Calculated properties

non-crystalline Zn$_{33.1}$Ga$_7$In$_{6.5}$O$_{53.4}$ was studied in r2SCAN with HSE06's shift (remark: a learned potential made the glass), where its refractive index at 633 nm equals 2.060.
Within r2SCAN+rVV10, non-crystalline Si$_{23.3}$La$_{9.2}$B$_{2.8}$O$_{64.7}$ (remark: a learned potential made the glass) is found to have a density of 3.528 g/cm³, a Young's modulus of 66.8 GPa, a mean coordination of the cations of 4.69, a mean bond length of 1.952 Å and a formation energy of -3.16 eV/atom.